DFT results

| compound | symmetry | system | method | remark | result |
|---|---|---|---|---|---|
| CuTaTi | P4/nmm, tetragonal | - | DFT-HSE06 | - | DOS within ~0.2 eV of E_F 0.738 states/eV per atom |
| Al2Zn4Sc3 | C2/m, monoclinic | - | OFR2 | - | DOS within ~0.2 eV of E_F 0.649 states/eV per atom |
| IrPt8 | I4/mmm | (001) surface, 7.8 Å film | DFT-PBEsol | - | DOS within ~0.2 eV of E_F 1.630 states/eV per atom |
| NiPd2Co | R3m, rhombohedral | - | DFT-r2SCAN | - | DOS within ~0.2 eV of E_F 0.957 states/eV per atom; spin polarization near E_F -71.19 %; largest local magnetic moment (spin contribution) 2.170 μ_B |
| Pd2TiZr | - | (110) thin film, film thickness ~13 Å, plane indexed on the ordered lattice | DFT-PBEsol | - | DOS within ~0.2 eV of E_F 1.046 states/eV per atom |
| Au6Pd2Ta | C2/m, monoclinic | - | vdW-DF-cx | doubtful | DOS within ~0.2 eV of E_F 0.486 states/eV per atom |
| Nb2Se3 | P3m1 | sheet, 2 layers | HSE06+D3(BJ) | - | DOS within ~0.2 eV of E_F 0.362 states/eV per atom |
| In2AgSc3 | P4/mmm, tetragonal | (110) slab, 9.5 Å thick | DFT-PBEsol | doubtful | DOS within ~0.2 eV of E_F 1.016 states/eV per atom |